compound; case; method; remark; length of the newly formed Zr-O bond in the product [Å]
hydroxylated monoclinic HfO2(-111) with 2.3 singly coordinated (terminal) OH, 2.3 bridging OH and 2.3 H2O per nm²; reaction O-H* + Zr(NMe2)4 → O-Zr(NMe2)3* + HNMe2 (first ligand exchange), 1.31 nm² cell; r2SCAN+rVV10; other bonds change too; 2.10